First-principles data

DFT-HSE06 gives AlCdPSe (R3m, no. 160) a calculated smallest direct gap of 2.347 eV and a directional harmonic mean hole mass ⟨1/m$_{h}$*⟩⁻¹ of 0.334 m_e.
MACE-MPA-0 (machine-learned potential) gives Cu$_{2}$GeSr (R-3m, no. 166) (remark: without LO-TO splitting) a highest-frequency Γ mode without LO–TO splitting of 199 cm⁻¹.
DFT-PBEsol gives C$_{3}$TaTiW (P-6, no. 174) a frequency of the lowest Γ-point optical mode (negative values denote imaginary frequencies) of 106.7 cm⁻¹.
PET-OMAD-S (machine-learned potential) predicts that Y2ZnAl (Imm2) has a Debye temperature (elastic) of 281.8 K.
DFT-r2SCAN gives Ba4Bi2O (I4/mmm) a cell volume per atom of 38 Å³ per atom.
DFT-r2SCAN predicts that AlO$_{2}$Rb (I-42d, no. 122) has a heat of formation of -2.8 eV per atom.
DFT-PBEsol predicts that LaCuAl2Ga (I4mm) (-3% biaxial strain in the (001) plane) has an electronic density of states near the Fermi level (within about 0.2 eV) of 0.260 states/eV per atom, an E$_{strained}$ − E$_{unstrained}$ of 14.11 meV atom⁻¹ and a mean in-plane stress σ$_{∥}$ (positive = tensile) of -4.062 GPa.
r2SCAN+rVV10 predicts that AlSiTe$_{3}$ (C2/m, no. 12) (+0.5% biaxial strain in the (001) plane) (remark: without LO-TO splitting) has a highest-frequency Γ mode without LO–TO splitting of 502 cm⁻¹.
DFT-r2SCAN predicts that Cs$_{2}$NaTaTe$_{4}$ (I-42m, no. 121) has a mean electronic dielectric constant ε$_{∞}$ of 4.698 and a mean long-wavelength refractive index of 2.167.
DFT-r2SCAN predicts that Sn3Si11 (R3m) (on the lattice of Ge3Si11) has an electronic density of states near the Fermi level (within about 0.4 eV) of 0.076 states/eV per atom.
DFT-r2SCAN predicts that Lu$_{3}$O$_{4}$S$_{3}$Sc (Amm2, no. 38) has a heat of formation of -3.1 eV per atom.
DFT-HSE06 predicts that Pd$_{3}$Pt (P-6m2, no. 187) (remark: doubtful: it includes the strain energy of another functional's geometry) has a ΔE (vs. Pm-3m phase) of 20.19 meV atom⁻¹.
DFT-PBEsol gives InNi$_{2}$Sn (P4/mmm, no. 123) a bulk modulus of 133 GPa.
MACE-MPA-0+D3(BJ) (machine-learned potential) predicts that La$_{2}$O$_{6}$PdZn (R-3, no. 148) has a frequency of the lowest Γ-point optical mode (negative values denote imaginary frequencies) of 43.08 cm⁻¹.
DFT-r2SCAN predicts that O$_{6}$PdPt$_{2}$Sr (Cmmm, no. 65) (+3% biaxial strain in the (100) plane) has a cell volume per atom of 13 Å³ per atom.
DFT-HSE06 predicts that BaCa3Te4 (P4/mmm) has a calculated band-gap energy of 2.2 eV.
rev-vdW-DF2 predicts that AlSSi (R-3m, no. 166) (at 2 GPa) (remark: without LO-TO splitting) has a highest-frequency Γ mode without LO–TO splitting of 523 cm⁻¹.
DD-r2SCANH predicts that Be2SSe (I-42d) has a calculated band-gap energy of 4.2 eV.
DFT-PBEsol predicts that CaRh$_{4}$Sn$_{4}$Sr (Cmmm, no. 65) (-1.5% uniaxial strain along [001]) has a cell volume per atom of 22 Å³ per atom.
DFT-r2SCAN predicts that Ga$_{2}$H$_{6}$Ra (R3m, no. 160) (remark: without LO-TO splitting) has a highest-frequency Γ mode without LO–TO splitting of 1822 cm⁻¹.
DFT-HSE06 predicts that ScPd4ZnGa2 (P4/mmm) has a heat of formation of -0.9 eV per atom.
SevenNet-0 (machine-learned potential) gives Mg$_{2}$Pd$_{3}$Zn (P4/mmm, no. 123) (remark: doubtful: it relaxed to a cell whose proportions differ from the given one's by over 8%) a cell volume per atom of 16 Å³ per atom.
In experiments on unstrained ZnSe (F-43m), the band gap is 2.7 eV (bulk). DFT-HSE06 predicts that zinc-blende ZnSe (F-43m) (+1.8% shear strain between [110] and [001]) has a calculated band-gap energy of 2.4 eV.
DFT-r2SCAN predicts that Al$_{2}$La$_{2}$SSe$_{3}$ (Cm, no. 8) has a cell volume per atom of 24 Å³ per atom.